According to r2SCAN, ScPt$_5$Si in P4/mmm has a NN Pt–Si separation of 2.46 Å and a NN Sc–Pt separation of 2.79 Å.
At the r²SCAN+rVV10 level, HgBiSb in P21/m shows a shortest Sb–Sb distance of 2.89 Å, a NN Bi–Sb separation of 2.96 Å and a NN Hg–Sb separation of 3.41 Å.
At the r²SCAN+U level, Tl$_3$MgNi$_2$F$_9$ in P-3m1 shows a NN Mg–F separation of 2.03 Å, a NN Ni–F separation of 2.05 Å and a NN Tl–F separation of 2.87 Å.
At the r2SCAN level, RbMnH4 in C2/m shows a NN Mn–H separation of 1.72 Å and a NN Rb–H separation of 2.84 Å.
At the r2SCAN level, Bi3O2(AsO4)2 in P-1 shows a NN As–O separation of 1.67 Å and a NN Bi–O separation of 2.16 Å.
At the r²SCAN+rVV10 level, Eu(NH$_3$)$_2$(BH$_4$)$_2$ in Pbcn shows a NN N–H separation of 1.02 Å, a NN H–B separation of 1.22 Å and a NN H–Eu separation of 2.47 Å.
According to r2SCAN, Li$_2$AuSn in F-43m has a NN Li–Au separation of 2.81 Å, a shortest Li–Li distance of 2.81 Å and a NN Li–Sn separation of 2.81 Å.
According to r2SCAN, K$_4$LaNb$_5$O$_{15}$ in C2/m has a NN Nb–O separation of 1.97 Å, a NN La–O separation of 2.73 Å and a NN K–O separation of 2.80 Å.
At the r²SCAN+U level, CsFe(SeO$_4$)$_2$ in P-3m1 shows a NN Se–O separation of 1.61 Å, a NN Fe–O separation of 1.99 Å and a NN Cs–O separation of 3.25 Å.
At the r2SCAN level, Mg$_6$Ni$_2$Ag in Immm shows a shortest Ni–Ni distance of 2.28 Å, a NN Mg–Ni separation of 2.56 Å and a NN Mg–Ag separation of 2.82 Å.
According to r2SCAN, Ca$_2$HgTe$_4$O$_{10}$Cl$_2$ in P-1 has a NN Te–O separation of 1.84 Å, a NN Ca–O separation of 2.28 Å, a NN Hg–O separation of 2.30 Å and a NN Hg–Cl separation of 2.67 Å.
At the r2SCAN level, YCuTeS in R-3m shows a NN Cu–Te separation of 2.62 Å and a NN Y–S separation of 2.66 Å.
According to r2SCAN, YbPtGa in Pnma has a NN Pt–Ga separation of 2.59 Å and a NN Yb–Pt separation of 2.91 Å.
At the r²SCAN+U level, Cs$_2$TlMo$_3$F$_{12}$ in C2/m shows a NN Mo–F separation of 2.02 Å, a NN Tl–F separation of 2.79 Å and a NN Cs–F separation of 2.94 Å.
At the r2SCAN level, Cu3AgAu4 in Pmma shows a NN Cu–Au separation of 2.69 Å and a NN Ag–Au separation of 2.77 Å.
According to r2SCAN, Pd3Pt12Ga in P4/mmm has a NN Pt–Ga separation of 2.74 Å, a shortest Pt–Pt distance of 2.74 Å and a NN Pd–Pt separation of 2.78 Å.
According to r²SCAN+rVV10, TlPb2LaSe4 in P2/m has a NN La–Se separation of 3.00 Å, a NN Pb–Se separation of 3.02 Å and a NN Tl–Se separation of 3.14 Å.
At the r²SCAN+rVV10 level, C10H18BaN2O18 in C2/m shows a NN O–H separation of 0.98 Å, a NN N–H separation of 1.03 Å, a NN C–H separation of 1.09 Å, a NN C–O separation of 1.22 Å and a NN Ba–O separation of 2.76 Å.
According to r²SCAN+rVV10, K$_2$Cu$_2$NpSe$_4$ in C2/m has a NN Cu–Se separation of 2.44 Å, a NN Np–Se separation of 2.82 Å and a NN K–Se separation of 3.27 Å.
At the r2SCAN level, Y$_3$AlSi$_3$ in Cmcm shows a shortest Si–Si distance of 2.43 Å, a NN Al–Si separation of 2.65 Å and a NN Y–Si separation of 2.97 Å.
According to r2SCAN, CaLa$_4$N$_4$ in I4/m has a NN La–N separation of 2.42 Å and a NN Ca–N separation of 2.59 Å.
According to r2SCAN, Y$_5$Zn$_2$Al in I4/mcm has a shortest Zn–Zn distance of 2.88 Å, a NN Y–Zn separation of 3.02 Å and a NN Y–Al separation of 3.28 Å.
At the r2SCAN level, CaNi$_2$P$_2$ in P4/nmm shows a NN Ni–P separation of 2.25 Å and a NN Ca–P separation of 3.00 Å.
At the r²SCAN+rVV10 level, MnTeS in P3m1 shows a NN Mn–S separation of 2.38 Å and a NN Mn–Te separation of 2.69 Å.